| Formula | Symmetry | Case | Method | Remark | Result |
|---|---|---|---|---|---|
| CNH₂(ads) on Pt(111) | - | - | rev-vdW-DF2 | - | shortest bond from adsorbate C to surface Pt 2.00 Å; C-N bond length within the adsorbate 1.34 Å; N-H bond length within the adsorbate 1.02 Å |
| amorphous Ga-Zn oxide (Ga:Zn = 1:2) | - | O atom (bonded to 1 Ga and 2 Zn; 2.92 Å from the defect) at an O vacancy holding two H (charge 0; as two H on metals; the missing O was bonded to 1 Ga and 3 Zn; nearest metals Zn at 2.0 Å, Ga at 2.2 Å, Zn at 2.3 Å, Zn at 2.3 Å and Ga at 3.3 Å) | DFT-r2SCAN | not checked against measurements; a learned potential made the glass; with the core hole its sign may differ | initial-state O 1s binding-energy shift (relative to its element's mean in the defect-free film) -0.59 eV; initial-state O 1s binding-energy shift (relative to the same atom without the defect) -0.03 eV |
| amorphous In-Zn oxide (In:Zn = 5:1) | - | Zn atom (bonded to 4 O; 3.58 Å from the defect) at interstitial H (charge -1; as H on metal; nearest metals In at 1.9 Å, In at 2.0 Å, Zn at 2.7 Å, In at 3.2 Å and In at 3.4 Å) | DFT-r2SCAN | such values missed their lab check; a learned potential made the glass; usually not the lowest form at this charge | quadrupole coupling C_Q of ⁶⁷Zn 29.7 MHz; field-gradient asymmetry η 0.42 |
| alpha-germanium | - | vanadium in an interstitial position, at the measured lattice, charge +2, spin 3/2, about Td symmetry, nucleus: Ge with 4 Ge at 2.44 to 2.52 Å and 1 V at 2.58 Å, 2.58 Å from the atom with the most spin, mean of 4 alike | PBEsol on HSE06 geometries | the isotropic part lacks core polarization | isotropic ⁷³Ge hyperfine coupling a 3.32 MHz; axial ⁷³Ge hyperfine coupling b (A∥ = a + 2b) 0.14 MHz |
| TaI₅* → TaI₄* + I* over Si-terminated TaSi₂(101̄2) in the presence of 3.9 N(CH₃)₂ per nm² | - | A = 1.53 nm² | optB88-vdW//rev-vdW-DF2 | the same calculation in rev-vdW-DF2 missed its lab check on clean surfaces' barriers; an adsorbed state may be short-lived; it may split as it lands; the surface itself rearranges | activation barrier from the adsorbed reactant 0.50 eV |
| Ta | Im-3m | P on Ta's site at the top of the slip by 1/2[1-11] on (110) | PBEsol on r2SCAN geometries | not checked against measurements | segregation energy (on the site nearest the fault plane, negative if bound) -0.653 eV |
| loss of one H atom from adsorbed CH₃CH₂OH to the Ru(0001) surface, leaving CH₃CH₂O* and H*, at a CH₂CHCH₂ precoverage of 2.9 per nm² | - | A = 1.02 nm² | harmonic transition-state theory on rev-vdW-DF2 | this method missed its lab check on clean surfaces' barriers | log10 of the forward rate constant in s⁻¹ (200 °C) 9.1; log10 of the forward rate constant in s⁻¹ (300 °C) 9.6; log10 of the forward rate constant in s⁻¹ (400 °C) 10.0; log10 of the backward rate constant in s⁻¹ (300 °C, per site at unit coverages) 2.8 |
| P substituting for Al at the coincidence interface of Al3Sc(111) with N-terminated WC-type TaN(0001) | - | most stable site, one solute atom per 0.87 nm², matched at 1:4 surface cells, rotated by 0°, TaN strained by -1.6% and -1.6% | DFT-r2SCAN | an idealized interface, with no sites tried inside the TaN | shortest P-Sc distance from the solute 2.61 Å; shortest P-Al distance from the solute 2.84 Å; Bader charge of the P solute -1.79 e; Voronoi volume of the P solute 17.0 Å³ |
| Ir(111) (clean surface) | - | ordered monolayer of the thiol C11H22S (R-SH → RS* + ½ H2, R = undec-10-enyl), 4.49 molecules/nm², 2 per cell | optB88-vdW on rev-vdW-DF2 geometries | not checked against measurements; noisy by about 0.05 eV | work function of the uncoated surface 5.77 eV |
| bilayer of GaSe-type GaInS2 (S-In-Ga-S from the bottom) on GaSe sliding from AbbA BaaB to AbbA CbbC stacking | - | registry given bottom first, anions in caps, strained to a shared lattice constant a | r2SCAN+rVV10 | not checked against measurements | interlayer binding energy (in AbbA BaaB stacking) 15.15 meV/Å²; sliding barrier (out of AbbA BaaB stacking) 15.64 meV per unit cell; sliding barrier per area (out of AbbA BaaB stacking) 1.298 meV/Å²; sliding barrier (out of AbbA CbbC stacking) 11.67 meV per unit cell |
| bare C54-TiSi2(001) | - | intact adsorbed SiH2(NHtBu)2, coverage 0.64 per nm² | r2SCAN on r2SCAN+rVV10 geometries | the thin slab distorts; the surface is metastable, as it has a lower form; at best metastable, as a reacted form is lower | work function with the adsorbate 3.09 eV |
| amorphous oxide of Ga and Zn in the atomic ratio 1:5 | - | O atom (neighbours Ga at 1.85 Å (which has 4 O), Zn at 1.97 Å (4 O), Zn at 2.01 Å (4 O), Zn at 2.03 Å (3 O); 3.35 Å from the defect) at an O vacancy (charge 0; the missing O was bonded to 4 Zn; nearest metals Zn at 1.5 Å, Zn at 1.7 Å, Zn at 2.4 Å, Zn at 2.9 Å and Zn at 3.0 Å) | HSE06 ΔSCF on r2SCAN geometries | not checked against measurements; a learned potential made the glass; includes a lasting rearrangement of the glass | core-level O 1s binding-energy shift (relative to its element's mean in the defect-free film) 0.18 eV |
| otherwise clean GaN(11-20) | - | reaction N2H4(g) + H* → N2H3* + H2(g) (exchange with a surface group; the molecule's H atom bonds to the surface group's H atom, and the rest of the molecule stays on the surface) at a surface Ga atom, 1.14 nm² cell | r2SCAN+rVV10 | its k-points omit Γ, so the gap may be too wide | highest occupied level of the slab (before the step, relative to vacuum) -5.73 eV; lowest unoccupied level of the slab (before the step, relative to vacuum) -3.07 eV; highest occupied level of the slab (after the step, with any gaseous product gone, relative to vacuum) -5.59 eV |
| SiHCl₃* → SiHCl₂* + Cl* step on Si-terminated CoSi₂(111) at an N,N'-diisopropylacetamidinate (iPr-amd) precoverage of 1.3 nm⁻² | - | 1.49 nm² cell, iPr-amd: N,N'-diisopropylacetamidinate | optB88-vdW//rev-vdW-DF2 | not checked against measurements | reaction energy (each species adsorbed separately) -0.89 eV |
| 2H-WSe2 | P63/mmc | Cl on Se's site next to N on Se's site, 2H polytype, at the measured lattice, charge 0, C3v symmetry, local vibrational mode: the 3rd highest of 3, mostly of atoms other than the defect's N and Cl, in a phonon gap | DFT-r2SCAN | - | share of the mode's kinetic energy (on a W 1.99 Å from the defect's N, the higher in share of 2 such) 0.22; share of the mode's kinetic energy (on a W 1.99 Å from the defect's N, the lower in share of 2 such) 0.21; share of the mode's kinetic energy (on a W 2.00 Å from the defect's N) 0.20; share of the mode's kinetic energy (on the defect's N) 0.02 |
| gaseous WCl5(NEt2) | - | name: pentachloro(diethylamido)tungsten | ωB97X-D3(BJ) | - | Hirshfeld charge on the W atom 0.58 e; least positive Hirshfeld charge on one Cl atom -0.18 e; most positive Hirshfeld charge on one Cl atom -0.12 e; Hirshfeld charge on the diethylamido ligand 0.11 e |
| hydroxylated α-Al₂O₃(11̄02) surface with 4.1 terminal and 4.1 bridging OH groups per nm² | - | surface Al atom (bonded to 5 O, and to O of the adsorbate; 1.6 Å below the adsorbate-free surface's top heavy atom) beside intact adsorbed acetylacetone (enol), adsorbate coverage of 0.82 per nm² | PBEsol ΔSCF on r2SCAN+rVV10 geometries | its calibration, in a metal, may not carry over; at best metastable, as a reacted form is lower | core-level Al 2p3/2 binding energy (from the vacuum level of the adsorbate-free surface, calibrated to one measured line) 78.78 eV |
| beta-Si3N4 | P63/m | C on Si's site next to Ge on Si's site, charge -1, spin 1/2, about C1 symmetry, nucleus: N with 1 C at 1.44 Å and 2 Si at 1.75 to 1.76 Å, 1.44 Å from the atom with the most spin | PBEsol on HSE06 geometries | - | isotropic ¹⁴N hyperfine coupling a -3.04 MHz; axial ¹⁴N hyperfine coupling b (A∥ = a + 2b) 2.99 MHz; quadrupole coupling eQVzz/h of ¹⁴N -3.05 MHz; net spin on the atom (in its Voronoi cell) 0.066 electrons |
| hydroxylated β-Ga₂O₃(010) (5.8 terminal OH/nm², 5.8 bridging OH/nm²) | - | C atom (in C4H10Ga; bonded to 3 H and C; C-C 1.53 Å) of the adsorbed product of the step O-H* + GaEt3 → O-GaEt2* + C2H6, adsorbate coverage of 0.73 per nm² | r2SCAN ΔSCF on r2SCAN+rVV10 geometries | not checked against measurements; the product may have lower forms | core-level C 1s binding-energy shift (relative to C bonded to 3 H and C in gaseous GaEt3) -0.44 eV; initial-state part of the C 1s shift (relative to C bonded to 3 H and C in gaseous GaEt3) 0.61 eV; final-state (screening) part of the C 1s shift (relative to C bonded to 3 H and C in gaseous GaEt3) -1.05 eV |
| AlN (wurtzite), Li content 8.33% and Hf content 16.7% of cation sites | - | zero stress, single Al₃₆Hf₈Li₄N₄₈ SQS, homogeneous polarization switching via the nonpolar h-BN-like phase | DFT (LDA) | not checked against measurements | switching barrier 71.6 meV per formula unit; energy of the reversed state relative to the start, with the dopants left in place 2.4 meV per formula unit; spontaneous polarization (half the charge switched along c) 119.2 μC/cm² |
| the aqueous half-reaction [Sn(HPO4)(OH)3(H2O)2]⁻ + 2 H⁺ + 2 e⁻ ⇌ [Sn(HPO4)(OH)(H2O)]⁻ + 3 H2O | - | ligand, in any protonation state: phosphate | LC-ωPBE-D3(BJ)/SMD//B3LYP-D4 with no outer waters | the same calculation in ωB97M-V/SMD missed its lab check; the method's mean absolute error on like measurements is 0.44 V | standard reduction potential vs SHE 0.24 V |
| amorphous Al₂O₃ on an amorphous InGaZnO₄ substrate | - | In atom (bonded to 6 O at 2.08 to 2.41 Å; 2.8 Å from the defect's centre; 0.7 Å into the amorphous InGaZnO4 from the interface) at an O vacancy with added N (charge +5; 1.9 Å into the amorphous InGaZnO4 from the interface) in a stack | DFT-HSE06 | one small model of the interface; includes a wider rearrangement of the stack; an unsure alignment; atoms move off their sites; the passivant doesn't stay bonded at the defect | intrinsic-atomic-orbital (IAO) charge of In (ground state) 1.18 e |
| exchange reaction Si(CH₃)₃(N(CH₃)₂) (g) + GeH₄ (g) → SiH(CH₃)₂(N(CH₃)₂) (g) + GeH₃CH₃ (g) | - | - | PW6B95-D3(BJ)//ωB97X-D3(BJ) | not checked against measurements | activation enthalpy at 298 K (from separated reactants, singlet path) 302.9 kJ/mol |
| near-interface V_N in a pseudomorphic Al₀.₂₅Ga₀.₇₅N/GaN(0001) heterostructure | - | 0.9 Å into the GaN from interface 2, the N face, (000-1), of GaN against Al0.25Ga0.75N, total charge +2, reaction: H in the N vacancy → the vacancy + H on a nearby anion | DFT-r2SCAN | one path at one site in one model; not checked against measurements | forward barrier 2.21 eV; reverse barrier 0.76 eV; reaction energy (final less initial state) 1.45 eV |
| amorphous Al2O3 on β-Ga2O3(-201) | - | O vacancy (charge 0; 6.0 Å into the β-Ga2O3 from the interface; nearest its centre are Ga at 1.5 Å, Ga at 2.0 Å and Ga at 2.1 Å) in a stack | PBEsol on HSE06 geometries | atoms' shifts narrowly missed their lab check; one small model of the interface; the glass has partly ordered | initial-state O 1s binding-energy shift caused by the defect (mean over 2 atoms 2.9 Å from the defect's centre, the 3rd highest in value of 3 sorts there) -0.28 eV; initial-state O 1s binding-energy shift caused by the defect (mean over 3 atoms 2.9 Å from the defect's centre, the 2nd highest in value of 3 sorts there) 0.15 eV; initial-state O 1s binding-energy shift caused by the defect (one atom 2.9 Å from the defect's centre, the highest in value of 3 sorts there) 0.19 eV; initial-state O 1s binding-energy shift caused by the defect (one atom 3.1 Å from the defect's centre, the lower in value of 2 sorts there) -0.34 eV; initial-state O 1s binding-energy shift caused by the defect (mean over 2 atoms 3.1 Å from the defect's centre, the higher in value of 2 sorts there) 0.12 eV; initial-state Ga 2p binding-energy shift caused by the defect (one atom 3.4 Å from the defect's centre) 0.11 eV |
| amorphous SiO₂ surface model (OH coverage = 4.1 nm⁻²) | - | band of the rock of CH3 bonded to N (mixed with the antisymmetric deformation of CH3 bonded to N; Si-N stretch of N bonded to two C and Si; the highest in wavenumber of 4 such; one mode per cell) at the reacting site after the step O-H* + SiMe2(NMe2)2 → O-SiMe(NMe2)2* + CH4, simulation cell of 1.5 nm² | r2SCAN+rVV10 | such values missed their lab check in r2SCAN+rVV10; one small patch, and a learned potential made the glass; the product may have lower forms | harmonic wavenumber 1323 cm-1; harmonic wavenumber with D in place of H 1251 cm-1 |
| reaction HfHCp(NH)Cl* → HfH(NH)Cl* + (Cp)* on Hf/N-terminated HfN(100) | - | - | r2SCAN+rVV10//rev-vdW-DF2 | the same calculation in rev-vdW-DF2 missed its lab check; a much lower path may exist | activation barrier from the adsorbed reactant 1.72 eV |
| reaction SiH3CH3* → CH3* + SiH3* on Ru/Si-terminated CsCl-type RuSi(110) precovered with 7.2 Cl per nm² | - | A = 0.97 nm² | harmonic transition-state theory on RPBE//rev-vdW-DF2 | the layer rearranges into a higher form than its reference, and a lower one may exist; the barrier may be too high, as the path starts above the reactants' lowest state; the surface itself rearranges; the reactant is unbound in this method, so this means little | log10 of the forward rate constant in s⁻¹ (200 °C) -5.6; log10 of the forward rate constant in s⁻¹ (300 °C) -2.4; log10 of the forward rate constant in s⁻¹ (400 °C) -0.2 |
| IrSi (iridium monosilicide) | No. 62 | cleavage fracture on (010) planes, isotypic with MnP, axes chosen so that b < a < c | DFT-r2SCAN | this method missed its lab check; r2SCAN probably overstates the clean faces' magnetism; leaves out plastic flow and lattice trapping | Griffith mode-I fracture toughness (lowest over the crack front's directions) 0.91 MPa m^0.5; Griffith mode-I fracture toughness (highest over the crack front's directions) 0.97 MPa m^0.5 |
| ordered Hf₀.₅Zr₀.₅O₂ | No. 7 | Ga_Hf-Ta_Hf, polar orthorhombic phase, Hf and Zr in alternate (001) planes, charge +1, spin 1/2, about C1 symmetry, nucleus: Hf with 7 O at 2.03 to 2.37 Å, 2.37 Å from the atom with the most spin | r2SCAN on HSE06 geometries | a lower, rearranged state exists | net spin on the atom (in its Voronoi cell) -0.009 electrons |
| Ti(OiPr)4 adsorbed on bare rutile TiO2(110) | - | 0.65 intact molecules per nm² | RPBE-D3//r2SCAN+rVV10 | not checked against measurements; depends on the slab's thickness; at best metastable, as a reacted form is lower in r2SCAN+rVV10 | adsorption energy (negative if bound) -2.17 eV |
| ordered AlSb₀.₇₅As₀.₂₅ | No. 215 | Se_As, ordered compound, μi set to the pure elements | rev-vdW-DF2 with HSE06 band edges | not checked against measurements | formation energy with Fermi level in mid gap -0.13 eV; most stable charge with Fermi level in mid gap 1 e |